At the r²SCAN+U level, InCr(BO3)2 in R-3 (remark: the magnetic order is undecided) shows a largest atomic moment of 2.47 μB, a magnetisation of 0.37 T and a lead of parallel spins over the best other order of 0.0 meV per magnetic atom. At the DFT-r2SCAN level, Cs2ReF7 in C2/c (remark: the magnetic order is undecided) shows a largest atomic moment of 0.99 μB, a magnetisation of 0.13 T and a lead of parallel spins over the best other order of 0.0 meV per magnetic atom. At the DFT-r2SCAN level, Zr2NiRu in Fm-3m shows a largest atomic moment of 0.50 μB, a magnetisation of 0.00 T, a size of the spin polarisation at Fermi level of 0.00 % and a lead of parallel spins over the best other order of -13 meV per magnetic atom. At the DFT-r2SCAN level, Y3CuO in Cmcm (remark: the magnetic order is undecided) shows a largest atomic moment of 0.07 μB, a magnetisation of 0.06 T and a size of the spin polarisation at Fermi level of 30 %. At the DFT-r2SCAN level, YFe4Al8 in I4/mmm shows a largest atomic moment of 2.01 μB, a magnetisation of 0.43 T, a size of the spin polarisation at Fermi level of 45 % and a lead of parallel spins over the best other order of 5 meV per magnetic atom. According to DFT-r2SCAN, V5P3 in P63/mcm (remark: the magnetic order is undecided) has a largest atomic moment of 0.75 μB, a magnetisation of 0.01 T, a size of the spin polarisation at Fermi level of 1 % and a lead of parallel spins over the best other order of -2 meV per magnetic atom. According to r²SCAN+U, YMnW2O8 in P-1 has a largest atomic moment of 4.14 μB, a magnetisation of 0.00 T and a lead of parallel spins over the best other order of -31 meV per magnetic atom. According to DFT-r2SCAN, ZrFeAl in Cmcm (remark: the magnetic order is undecided) has a largest atomic moment of 2.50 μB, a magnetisation of 0.00 T, a size of the spin polarisation at Fermi level of 0.00 % and a lead of parallel spins over the best other order of -3 meV per magnetic atom. According to DFT-r2SCAN, Sr2PtN2 in I4/mmm has a largest atomic moment of 0.50 μB, a magnetisation of 0.00 T and a lead of parallel spins over the best other order of -80 meV per magnetic atom. According to DFT-r2SCAN, Ba8V7O22 in R-3m has a largest atomic moment of 1.66 μB, a magnetisation of 0.02 T and a lead of parallel spins over the best other order of -3 meV per magnetic atom. At the DFT-r2SCAN level, Li3Ni4Ge2 in P-3m1 (remark: the magnetic order is undecided) shows a largest atomic moment of 0.16 μB, a magnetisation of 0.05 T, a size of the spin polarisation at Fermi level of 14 % and a lead of parallel spins over the best other order of 2 meV per magnetic atom. According to DFT-HSE06, PaMoO5 in C2/c has a largest atomic moment of 0.46 μB, a magnetisation of 0.00 T and a lead of parallel spins over the best other order of -37 meV per magnetic atom. According to DFT-r2SCAN, Lu6RhBi2 in P-62m has a largest atomic moment of 0.22 μB, a magnetisation of 0.15 T, a size of the spin polarisation at Fermi level of 32 % and a lead of parallel spins over the best other order of 5 meV per magnetic atom. According to r²SCAN+U, Cu3ZnV4O14 in P1 (remark: the magnetic order is undecided) has a largest atomic moment of 0.72 μB, a magnetisation of 0.04 T and a lead of parallel spins over the best other order of -5 meV per magnetic atom. According to r²SCAN+U, Na2Ni3O6 in C2/m has a largest atomic moment of 1.66 μB, a magnetisation of 0.00 T and a lead of parallel spins over the best other order of -5 meV per magnetic atom. According to DFT-r2SCAN, perovskite gadolinium manganite has a largest atomic moment of 6.85 μB, a magnetisation of 0.60 T and a lead of parallel spins over the best other order of -14 meV per magnetic atom.